Formula & System & Functional & Remark & Result \\
\hline
scission of surface-bound Hf(NH$_3$)F into surface-bound HfF and NH$_3$ on the Hf/N termination of HfN(100) & - & r2SCAN+rVV10//rev-vdW-DF2 & the same calculation in rev-vdW-DF2 missed its lab check & reaction barrier measured from the adsorbed reactant 0.83 eV \\
C DB backed by three Si atoms near the interface of SiO$_2$ with the polar faces of 4H-SiC, interface model 3 & at a depth of 0.9 Å in 4H-SiC, measured from interface 2 between its C face (000$\bar{1}$) and SiO$_2$ & HSE06 hybrid DFT & one site in one model; one charge is only metastable; this method failed its lab check & Fermi level above the 4H-SiC VBM at which charge states +1 and 0 have equal formation energy -0.15 eV \\